{"compound": "pristine (001) facet of C54-type TiSi2", "system": "surface Ti atom (bonded to 6 Si, and to O of the adsorbate; 0.1 Å below the adsorbate-free surface's top heavy atom) beside reacted Mo(CO)6 (split into C6MoO5 (on Si and Ti) and O (on Si and Ti)), surface coverage 0.64 nm⁻²", "method": "PBEsol ΔSCF on r2SCAN+rVV10 geometries", "remark": "its lab check passed, but had no case like this; the thin slab distorts; the surface is metastable, as it has a lower form; its calibration, in a metal, may not carry over; other products may be lower", "Ti 2p3/2 BE (vs. E_F, one-point calibration to experiment) [eV]": 453.78}
{"compound": "o-phase Hf0.5Zr0.5O2 MIM stack (TiN(111) electrodes, O excess of 5.6 atoms nm⁻²)", "system": "Ti atom (bonded to 1 C at 2.09 Å and 5 N at 2.10 to 2.17 Å; bonded to the added C; 2.3 Å into the electrode from the electrode's outer plane that the polarization points towards) at C on N's site (1.1 Å into the electrode from the electrode's outer plane that the polarization points towards) in a stack", "method": "LAK ΔSCF on r2SCAN geometries", "remark": "atoms' shifts narrowly missed their lab check; one small model of the interface; the oxide has a head-to-head domain wall", "Fermi-level-referenced Ti 2p3/2 binding energy (calibrated with one measured line) [eV]": 454.97, "Ti 2p binding energy shift with respect to the average peak position within the electrode without the defect [eV]": -0.05}
{"compound": "pristine TiN(100)", "system": "surface Ti atom (bonded to 5 N, and to C of the adsorbate; 0.1 Å above the adsorbate-free surface's top heavy atom) beside the adsorbed product of the step GaEt3 → GaEt2* + Et*, surface coverage 0.86 nm⁻²", "method": "r2SCAN ΔSCF on r2SCAN+rVV10 geometries", "remark": "its lab check passed, but had no case like this; its calibration, in a metal, may not carry over; the product may have lower forms", "Ti 2p3/2 BE (vs. E_F, one-point calibration to experiment) [eV]": 455.10}
{"compound": "OH-terminated anatase TiO2(001) (4.7 terminal OH nm⁻²)", "system": "surface Ti atom (bonded to 4 O, and to 2 N of the adsorbate; 1.4 Å below the adsorbate-free surface's top heavy atom) beside the adsorbed product of the step OH* + N2H4 → NHNH2* + H2O, surface coverage 0.78 nm⁻²", "method": "HSE06 ΔSCF on r2SCAN+rVV10 geometries", "remark": "the real surface's full reconstruction is left out; its calibration, in a metal, may not carry over; the product may have lower forms; less sure for a transition metal in a compound", "Ti 2p3/2 core-level binding energy (CLBE, from the surface's pre-adsorption vacuum level, aligned to one measured peak) [eV]": 462.90}
{"compound": "adsorbate-free Ti(0001)", "system": "surface Ti atom (bonded to 9 Ti, and to O of the adsorbate; level with the adsorbate-free surface's top heavy atom; one of 2 alike) beside the adsorbed product of the step H2O → OH* + H* (H2O dissociates at a bond to H), surface coverage 0.84 nm⁻²", "method": "r2SCAN ΔSCF on r2SCAN+rVV10 geometries", "remark": "its lab check passed, but had no case like this; the product may have lower forms", "Ti 2p3/2 BE (vs. E_F, one-point calibration to experiment) [eV]": 453.81, "Ti 2p3/2 CLS relative to the substrate component [eV]": 0.08, "initial-state contribution to the substrate-referenced titanium 2p3/2 binding-energy shift [eV]": 0.24, "relaxation contribution to the Ti 2p3/2 chemical shift with respect to the substrate peak [eV]": -0.16}
{"compound": "pristine GaAs(110)", "system": "Ti atom (in Cl3Ti; bonded to 3 Cl, and to As of the surface) of the adsorbed product of the step TiCl4 → TiCl3* + Cl*, surface coverage 0.74 nm⁻²", "method": "PBEsol ΔSCF on r2SCAN+rVV10 geometries", "remark": "its lab check passed, but had no case like this; its calibration, in a metal, may not carry over; the product may have lower forms; less sure, as electrons probably drifted into a level that the hole pulls down; less sure for a transition metal in a compound", "Ti 2p3/2 core-level binding energy (CLBE, from the surface's pre-adsorption vacuum level, aligned to one measured peak) [eV]": 460.96}
{"compound": "hydroxylated (0001) surface of α-Al2O3 with a bridging OH density of 15.3 nm⁻²", "system": "Ti atom (in ClTi; bonded to Cl, and to 3 O of the surface) of the adsorbed product of the step O-H* + (O)2TiCl2* → (O)3TiCl* + HCl (earlier: TiCl4 binds at O-H and loses Cl as HCl, then the grafted group loses Cl as HCl to another O-H), surface coverage 0.73 nm⁻²", "method": "HSE06 ΔSCF on r2SCAN+rVV10 geometries", "remark": "its lab check passed, but had no case like this; its calibration, in a metal, may not carry over; the product may have lower forms; less sure, as electrons probably drifted into a level that the hole pulls down; less sure for a transition metal in a compound", "Ti 2p3/2 core-level binding energy (CLBE, from the surface's pre-adsorption vacuum level, aligned to one measured peak) [eV]": 461.37}
{"compound": "HfO2(-111) (monoclinic, clean surface)", "system": "Ti atom (in Cl3Ti; bonded to 3 Cl, and to 2 O of the surface) of the adsorbed product of the step TiCl3* → TiCl2* + Cl* (earlier: TiCl4 dissociates at its bond to Cl), surface coverage 0.76 nm⁻²", "method": "r2SCAN ΔSCF on r2SCAN+rVV10 geometries", "remark": "its lab check passed, but had no case like this; its calibration, in a metal, may not carry over; the product may have lower forms; less sure, as electrons probably drifted into a level that the hole pulls down; less sure for a transition metal in a compound", "Ti 2p3/2 core-level binding energy (CLBE, from the surface's pre-adsorption vacuum level, aligned to one measured peak) [eV]": 463.07}